Simulation summary

Crystal & Space group & Theory & Result \\
\hline
NiGeTe & Pmn2$_{1}$ & r2SCAN & imaginary part of the dielectric constant due to interband transitions at 3 eV 19; imaginary part of the dielectric constant due to interband transitions at 5 eV 7.6 \\
Co$_{3}$PtN (cobalt platinum nitride) & Pm$\bar{3}$m & r2SCAN & imaginary part of the dielectric constant due to interband transitions at 0.5 eV 32; imaginary part of the dielectric constant due to interband transitions at 0.75 eV 36; imaginary part of the dielectric constant due to interband transitions at 1 eV 33; imaginary part of the dielectric constant due to interband transitions at 1.25 eV 30; imaginary part of the dielectric constant due to interband transitions at 1.5 eV 28; imaginary part of the dielectric constant due to interband transitions at 2 eV 26 \\
intermetallic YScPtGa & Amm2 & r2SCAN & imaginary part of the dielectric constant due to interband transitions at 0.5 eV 56; imaginary part of the dielectric constant due to interband transitions at 0.75 eV 59; imaginary part of the dielectric constant due to interband transitions at 1 eV 38; imaginary part of the dielectric constant due to interband transitions at 1.25 eV 32; imaginary part of the dielectric constant due to interband transitions at 1.5 eV 23; imaginary part of the dielectric constant due to interband transitions at 2 eV 16 \\
intermetallic Ga$_{5}$Sn$_{2}$ & C2/m & r2SCAN & imaginary part of the dielectric constant due to interband transitions at 3 eV 11; imaginary part of the dielectric constant due to interband transitions at 5 eV 3.1 \\
Ca3Ru2Ga9 & Immm & r2SCAN & imaginary part of the dielectric constant due to interband transitions at 0.5 eV 61; imaginary part of the dielectric constant due to interband transitions at 0.75 eV 48; imaginary part of the dielectric constant due to interband transitions at 1 eV 34; imaginary part of the dielectric constant due to interband transitions at 1.25 eV 26; imaginary part of the dielectric constant due to interband transitions at 1.5 eV 17; imaginary part of the dielectric constant due to interband transitions at 2 eV 20 \\
intermetallic Sc$_{4}$PdCu$_{2}$In & R$\bar{3}$m & r2SCAN & imaginary part of the dielectric constant due to interband transitions at 3 eV 8.8; imaginary part of the dielectric constant due to interband transitions at 5 eV 10 \\
SrCuGa$_{2}$Si (strontium copper gallium silicide) & Imm2 & r2SCAN & imaginary part of the dielectric constant due to interband transitions at 3 eV 18; imaginary part of the dielectric constant due to interband transitions at 5 eV 7.8 \\
intermetallic Sc$_{2}$AgGa$_{2}$ & C2/m & r2SCAN & imaginary part of the dielectric constant due to interband transitions at 0.5 eV 76; imaginary part of the dielectric constant due to interband transitions at 0.75 eV 46; imaginary part of the dielectric constant due to interband transitions at 1 eV 33; imaginary part of the dielectric constant due to interband transitions at 1.25 eV 30; imaginary part of the dielectric constant due to interband transitions at 1.5 eV 20; imaginary part of the dielectric constant due to interband transitions at 2 eV 13 \\
intermetallic PtAg$_{8}$Au$_{2}$ & Immm & r2SCAN & imaginary part of the dielectric constant due to interband transitions at 0.5 eV 72; imaginary part of the dielectric constant due to interband transitions at 0.75 eV 56; imaginary part of the dielectric constant due to interband transitions at 1 eV 30; imaginary part of the dielectric constant due to interband transitions at 1.25 eV 16; imaginary part of the dielectric constant due to interband transitions at 1.5 eV 11; imaginary part of the dielectric constant due to interband transitions at 2 eV 9.0 \\
SnAl$_{2}$Pt$_{2}$RhY$_{3}$ & Amm2 & r2SCAN & imaginary part of the dielectric constant due to interband transitions at 0.5 eV 43; imaginary part of the dielectric constant due to interband transitions at 0.75 eV 29; imaginary part of the dielectric constant due to interband transitions at 1 eV 24; imaginary part of the dielectric constant due to interband transitions at 1.25 eV 22; imaginary part of the dielectric constant due to interband transitions at 1.5 eV 19; imaginary part of the dielectric constant due to interband transitions at 2 eV 17 \\
CaMg2In2 & I4/mmm & r2SCAN & imaginary part of the dielectric constant due to interband transitions at 0.5 eV 20; imaginary part of the dielectric constant due to interband transitions at 0.75 eV 15; imaginary part of the dielectric constant due to interband transitions at 1 eV 12; imaginary part of the dielectric constant due to interband transitions at 1.25 eV 24; imaginary part of the dielectric constant due to interband transitions at 1.5 eV 32; imaginary part of the dielectric constant due to interband transitions at 2 eV 15 \\
intermetallic NbCo$_{4}$Ga$_{3}$ & R$\bar{3}$m & r2SCAN & imaginary part of the dielectric constant due to interband transitions at 3 eV 19; imaginary part of the dielectric constant due to interband transitions at 5 eV 10 \\
TbRh2Ge2 & I4/mmm & r2SCAN & imaginary part of the dielectric constant due to interband transitions at 0.5 eV 48; imaginary part of the dielectric constant due to interband transitions at 0.75 eV 38; imaginary part of the dielectric constant due to interband transitions at 1 eV 31; imaginary part of the dielectric constant due to interband transitions at 1.25 eV 23; imaginary part of the dielectric constant due to interband transitions at 1.5 eV 20; imaginary part of the dielectric constant due to interband transitions at 2 eV 16 \\
intermetallic Ca$_{2}$Pt$_{3}$InGa$_{4}$ & P$\bar{4}$m2 & r2SCAN & imaginary part of the dielectric constant due to interband transitions at 3 eV 6.8; imaginary part of the dielectric constant due to interband transitions at 5 eV 6.3 \\
AuGeTe$_{2}$ & Pmm2 & r2SCAN+rVV10 & imaginary part of the dielectric constant due to interband transitions at 0.5 eV 64; imaginary part of the dielectric constant due to interband transitions at 0.75 eV 55; imaginary part of the dielectric constant due to interband transitions at 1 eV 58; imaginary part of the dielectric constant due to interband transitions at 1.25 eV 53; imaginary part of the dielectric constant due to interband transitions at 1.5 eV 42; imaginary part of the dielectric constant due to interband transitions at 2 eV 32 \\
Ba$_{2}$RhPtN (barium rhodium platinum nitride) & P4/mmm & r2SCAN+rVV10 & imaginary part of the dielectric constant due to interband transitions at 0.5 eV 88; imaginary part of the dielectric constant due to interband transitions at 0.75 eV 21; imaginary part of the dielectric constant due to interband transitions at 1 eV 13; imaginary part of the dielectric constant due to interband transitions at 1.25 eV 13; imaginary part of the dielectric constant due to interband transitions at 1.5 eV 12; imaginary part of the dielectric constant due to interband transitions at 2 eV 11 \\